DFT results

| Formula | Theory | Remark | Log10 of an upper bound on the high-pressure rate constant in s⁻¹ (200 °C) | Log10 of an upper bound on the high-pressure rate constant in s⁻¹ (300 °C) | Log10 of an upper bound on the high-pressure rate constant in s⁻¹ (400 °C) |
|---|---|---|---|---|---|
| gas-phase reaction Mo(OiPr)4 → Mo(OiPr)3 + OiPr | a collision-limit estimate on r2SCAN-D4//PBE0-D3(BJ) | not checked against measurements; a ground state's spin is unsure | -15.5 | -9.2 | -4.8 |